Computed values

* Sc4Rh5In [P4/mmm]: DFT (PBEsol) bulk modulus 158 GPa